NaSn2As2 (space group R-3m), (11-20) surface, 8.1 Å film by r2SCAN+SOC (remark: doubtful: it includes the strain energy of another functional's geometry) → surface energy 0.6 J/m2
GeSi13 (space group P1) by PBEsol → theoretical widest gap near the Fermi level 0.455 eV, theoretical gap between filled and empty levels 0.455 eV
Mo3S6Se2Ti (space group Cm) by PBE+D3(BJ) → lattice constant a 11.18 Å, lattice constant b 6.466 Å, lattice constant c 6.151 Å, density 5.367 g/cm³, mean distance to the nearest neighbour 2.418 Å, β of the conventional cell 107.4 °
Ga3InSe4 (space group P3m1), Va(Se)× (site 2 of 4), 32-atom host supercell by HSE06@PBE (remark: doubtful) → theoretical widest gap near the Fermi level 0.616 eV
C3NbSi2 (space group P3m1), Si(Nb)×, 24-atom cell, chemical potentials of the pure elements by MACE-MPA-0 (machine-learned potential) → formation energy 0.3 eV
Ge3Sc2Se3Te3 (space group P-1), S substituting for Se (6-fold site), 1 in 9 by PBE (remark: doubtful: it includes the strain energy of another functional's geometry) → substitution energy 0.0 eV
Nb2InC MAX phase (space group P63/mmc), neutral Nb vacancy, 32-atom cell by PBE → mean outward shift of the defect site's first shell of neighbours 0.003 Å, largest shift of a host atom 0.084 Å
Cs2GeCS (space group P-6m2) by PET-OMAD-S (machine-learned potential) → shear modulus (Hill average) 17.33 GPa, Young's modulus (Hill average) 44.08 GPa, elastic constant C11 79.95 GPa, elastic constant C12 23.24 GPa, elastic constant C13 3.12 GPa, elastic constant C33 73.87 GPa
GaTh2 (space group I4/mcm), (100) facet, 11.2 Å slab by r2SCAN → surface energy 1.5 J/m2
AgKO2 (space group Cmcm), Sr(K), 25% Sr substitution by HSE06 → theoretical gap between filled and empty levels 0.157 eV, net spin moment of the cell 0.997 μB, largest spin moment on one atom 0.239 μB
HgMg3S3Se (space group P3m1) by HSE03 → theoretical band gap 2.0 eV
AsB2Sb (space group R3m), Va(B)× (next to 1 As and 3 Sb), 32-atom cell, chemical potentials of the pure elements by LDA (remark: doubtful: it includes the strain energy of another functional's geometry) → formation energy 0.8 eV
CoNi2 (space group P-3m1), (0001) facet, 12.0 Å slab by PET-OMat-S (machine-learned potential) → surface energy 1.9 J/m2
TiS (titanium(II) sulfide), film, in (10-10) orientation,, ca. 8 Å thick, outermost sulfur exchanged for tellurium by revPBE → work function 3.9 eV
MoTe4W (space group Pmmn), 2D sheet, 2L by HSE06 → ionization energy 5.0 eV
PbSiGe2 (space group P-4m2), As substituting for Ge, 1 in 16 by LDA → substitution energy 0.3 eV
HSeY (space group P-6m2), (11-20) facet, 5.7 Å slab by LAK → ionization energy 4.6 eV
AlB2-type ZrB2 (space group P6/mmm) by LDA (remark: doubtful: it includes the strain energy of another functional's geometry) → formation energy -1.1 eV/atom; vs measured: formation enthalpy = -322.6 kJ/mol, or -1.115 eV/atom (single crystal, 298.15 K, recommended value)
cubic cobalt monogermanide, (001) facet, 9.3 Å slab by r2SCAN → surface energy 1.1 J/m2
germanium-III, Cu(i)×, 24-atom cell, chemical potentials of the pure elements by r2SCAN (remark: doubtful: it includes the strain energy of another functional's geometry) → formation energy 0.9 eV
GeMgN4Pb2 (space group I-4), Va(Pb)× (site 1 of 2), 32-atom host supercell by LDA → mean outward shift of the defect site's first shell of neighbours 0.072 Å, largest shift of a host atom 0.430 Å
GeNiRuSi (space group P21/m), (001) facet, 12.9 Å slab by PBE → work function 4.5 eV
HfSnSe4 (space group P2/m), sheet, 1 layer by LDA (remark: doubtful: the average over energy may be far from the value at the Fermi level itself, and can even change the other way) → density of states within about 0.2 eV of the Fermi level 0.224 states/eV per atom
CdCr2S4 (cadmium chromium sulfide) (space group I41/amd), Au(Cd), 1 out of 4 by PBE → lattice constant a 7.263 Å, lattice constant c 10.24 Å, mean distance from the doped site to its 4 nearest neighbours 2.463 Å, change in volume per atom -1.547 %
Fe2Ni8PdPt (space group Pm) by PBE → volume 12 Å³/atom
BiS3Sb (space group C2/m), 2D sheet, layer count 1 by PBE+D3(BJ) → formation energy -0.4 eV/atom
hcp nickel by PBE → net magnetic moment 0.7 μB/atom; vs measured: Ni (fcc, Fm-3m): saturation moment per atom = 0.6 μB
Ba2FeTaO6 (space group P4/mmm), N substituting for O (next to 1 Ta), 16.7% N by AM05 → net spin moment of the cell 3.528 μB, largest spin moment on one atom 2.716 μB
Mo2S3Se (space group P-3m1), S(Se)×, 36-atom cell, chemical potentials of the pure elements by PBE+D3(BJ) → formation energy -0.6 eV
Sc2InGaO6 (space group P-3m1) by PBEsol → formation energy -2.6 eV/atom
O2SZn3 (space group Cmc21), (110) facet, 15.5 Å slab by PBE → mean distance to the nearest neighbour 2.043 Å, distance between the film's outermost nuclei 14.36 Å, shortest distance between two atoms 1.902 Å
theta-aluminium oxide, Si(Al) (6-fold site), 1 out of 12 by PET-OMAD-S (machine-learned potential) → substitution energy 2.5 eV